Calculated properties

With r²SCAN+rVV10, we obtain for tBuCOOH adsorbed on α-cristobalite SiO2(101) with 4.9 single silanols per nm² (adsorbed as the whole molecule, 0.61 per square nanometre) a deformation energy of the surface of 0.28 eV, a deformation energy of the adsorbate of 0.09 eV, an interaction energy of the deformed adsorbate and surface of -1.43 eV and a nonlocal dispersion term of the adsorption energy of -0.27 eV.
Calculations on SiMe3(OMe) adsorbed on Si(100)-(2×1), with one Cl on each dimer atom (coverage 0.85 per nm², intact) with r²SCAN+rVV10 yield a deformation energy of the surface of 0.00 eV, a deformation energy of the adsorbate of 0.00 eV, an interaction energy of the deformed adsorbate and surface of -0.36 eV and a nonlocal dispersion term of the adsorption energy of -0.25 eV.